First-principles data

Calculations on PtPbH$_{6}$ (space group R-3m) with PET-OMat-S (machine-learned potential) yield a shear modulus (Hill average) of 18.92 GPa, a Young's modulus (Hill average) of 48.76 GPa, an elastic constant C11 of 69.45 GPa, an elastic constant C12 of 20.91 GPa, an elastic constant C13 of 23.23 GPa and an elastic constant C33 of 72.65 GPa.
Calculations on Ti$_{4}$WCo (space group Cmmm) with EAM (force field) yield a shear modulus (Hill average) of 44.37 GPa, a Young's modulus (Hill average) of 120.7 GPa, a Poisson's ratio (Hill average) of 0.359, a longitudinal speed of sound in a polycrystal of 5.261 km/s, a transverse speed of sound in a polycrystal of 2.464 km/s and an elastic Debye temperature of 324.8 K.
With DFT (r2SCAN), we obtain for NpB$_{2}$ (space group P6/mmm) (remark: doubtful) a shear modulus (Hill average) of 176.2 GPa, a Young's modulus (Hill average) of 370.9 GPa, an elastic constant C11 of 329.4 GPa, an elastic constant C12 of -11.78 GPa, an elastic constant C13 of 61.11 GPa and an elastic constant C33 of 383.3 GPa.
With DFT (PBEsol), we obtain for LuOH (space group R-3m) a shear modulus (Hill average) of 63.03 GPa, a Young's modulus (Hill average) of 162.1 GPa, an elastic constant C11 of 228.6 GPa, an elastic constant C12 of 104.3 GPa and an elastic constant C13 of 72.54 GPa.